Within PBEsol, cleavage through a sheet of interstitial F in the (0001) plane of Co [P63/mmc] (4.78 F per nm² or 1 per 4 primitive cells of the plane, neutral cell, cut between atomic planes 1.98 Å apart) is found to have a decohesion stress at 0.25 Å opening without atomic relaxation of 11.0 GPa, a decohesion stress at 0.45 Å opening without atomic relaxation of 13.3 GPa, a decohesion stress at 0.51 Å opening without atomic relaxation of 13.3 GPa, a decohesion stress at 0.65 Å opening without atomic relaxation of 13.0 GPa, a decohesion stress at 0.9 Å opening without atomic relaxation of 11.1 GPa and a decohesion stress at 1.4 Å opening without atomic relaxation of 6.62 GPa.

Decohesion at a (001) layer of zirconium atoms substituting for molybdenum in molybdenum disilicide [I4/mmm, tetragonal] (C11b structure, 2.44 Zr per nm² or 1 per 4 primitive cells of the plane, neutral cell, cut between atomic planes 1.33 Å apart, with Si outermost on both sides) was studied in r²SCAN, where its decohesion stress at 0.25 Å opening without atomic relaxation equals 25.9 GPa, its decohesion stress at 0.45 Å opening without atomic relaxation equals 32.6 GPa, its decohesion stress at 0.57 Å opening without atomic relaxation equals 33.4 GPa, its decohesion stress at 0.65 Å opening without atomic relaxation equals 33.2 GPa, its decohesion stress at 0.9 Å opening without atomic relaxation equals 29.8 GPa and its decohesion stress at 1.4 Å opening without atomic relaxation equals 16.9 GPa.